| Crystal | Case | Theory | Remark | Result |
|---|---|---|---|---|
| non-crystalline In–Ga–Zn oxide with [In]:[Ga]:[Zn] = 3:1:2 | In atom (bonded to 6 O at 2.13 to 2.28 Å), defect-free, melt-quenched sample 7 | r2SCAN | such values missed their lab check, which had only other elements; a learned potential made the glass | ¹¹⁵In quadrupolar coupling constant C_Q 75 MHz; quadrupole asymmetry parameter η 0.81 |
| low-density amorphous InGaZnO4 (5.24 g/cm³) | Ga atom (bonded to 4 O; 3.28 Å from the defect) at interstitial H (charge +1; as a hydroxyl; nearest metals In at 2.6 Å, Zn at 2.7 Å, Zn at 2.7 Å, Zn at 2.7 Å and Ga at 3.3 Å) | HSE06 on r2SCAN geometries | such values missed their lab check; a learned potential made the glass; the sign means little, as η is near 1 | nuclear quadrupole coupling constant C_Q of ⁷¹Ga 8.3 MHz |
| bromine-modified α-Al2O3(0001) (0.7 O/nm² of the bare surface replaced, each by 2 Br) | A = 1.37 nm² per surface cell | HSE06//r2SCAN+rVV10 | - | E_VBM − E_vac of the slab -7.39 eV; conduction band minimum of the slab relative to vacuum -2.48 eV |
| amorphous In-Ga-Zn oxide (In:Ga:Zn = 5:1:3) | O atom (of those within 4 Å) whose 1s level changes most at an O vacancy (charge +2) | LAK with a full core hole on r2SCAN geometries | such values missed their lab check; a learned potential made the glass; some sites aren't minima in HSE06; some sites include a lasting rearrangement of the glass | site-averaged oxygen K-edge X-ray absorption centroid shift (16 sites, each referenced to the same atom without the defect) 0.02 eV; lowest value over 16 sites of the oxygen K-edge X-ray absorption centroid shift, referenced to the same atom without the defect -0.38 eV; O K-edge XAS center-of-mass shift relative to the same atom with no defect (top of the range over 16 sites) 0.59 eV; 1σ dispersion of the change in X-ray absorption centroid position at the oxygen K edge over 16 sites 0.27 eV; average shift in the center of gravity of the O K-edge absorption relative to the same atom without the defect (3 sites with 2 In and 2 Zn nearest neighbors) 0.15 eV; average shift in the center of gravity of the O K-edge absorption relative to the same atom without the defect (4 sites with 3 In and 1 Zn nearest neighbors) -0.16 eV |